YSc2Rh3 [#123], iridium dopant on a rhodium site (13-fold site), 1 in every 12 substituted by DFT (r2SCAN) -> substitution energy -0.1 eV
Y4Ga2O (100) surface [#139], d_slab = 9.0 Å by DFT (LDA) -> density of states within about 0.2 eV of the Fermi level 0.727 states/eV per atom
MoPd5 [P-62m] by N12 -> density of states within about 0.2 eV of the Fermi level 0.997 states/eV per atom
ilmenite-type ZnTiO3 [#148], cadmium dopant on a zinc site, 25% Cd doping by GW (G0W0@r2SCAN) -> computed widest gap near the Fermi level 5.053 eV, computed gap between filled and empty levels 5.053 eV [measured: undoped ZnTiO3 (R-3): band gap 3.1 eV]
Na3Fe3Se6H2O22 [#1], dopants close together by PBE0 (remark: doubtful) -> computed widest gap near the Fermi level 1.833 eV, computed gap between filled and empty levels 1.833 eV
L12 CrPt3 (111) surface [#221], d_slab = 4.5 Å by DFT (r2SCAN) (remark: doubtful) -> net moment 0.8 μB per atom
LiScIrSb [F-43m], Na substituting for Li, 25% Na by DFT-PBEsol -> computed widest gap near the Fermi level 0.680 eV, computed gap between filled and empty levels 0.680 eV
Ba2Fe2OSe2F2 (100) surface [#139], d_slab = 4.1 Å by DFT-PBEsol -> surface energy 0.6 J/m²
La2Cu3Ga4Al [#115] by DFT (r2SCAN) -> lattice constant a 4.231 Å, lattice constant c 10.46 Å
Pt3S3Te2Se [#8] by HSE06+D3(BJ) -> volume 20 Å³ per atom
Cu2GeTe3 (010) surface [#44], d_slab = 6.3 Å by MACE-MPA-0 (machine-learned potential) -> surface energy 0.2 J/m²
AuO [#15], neutral gold vacancy (next to 4 O), 32-atom supercell, O-rich conditions by DFT (r2SCAN) -> defect formation energy 1.6 eV